diamond-cubic germanium (No. 227), Ru substitutional, at the measured lattice, charge -1, spin 1/2, about C3v symmetry, nucleus: Ge with 4 Ge at 2.44 to 2.45 Å, 8.08 Å from the atom with the most spin, mean of 3 alike
functional: DD-PBE0 on HSE06 geometries
remark: sensitive to the k-mesh; the isotropic part lacks core polarization
isotropic ⁷³Ge hyperfine constant: -9.68 MHz
⁷³Ge axial hyperfine parameter b (defined by A∥ = a + 2b): -0.22 MHz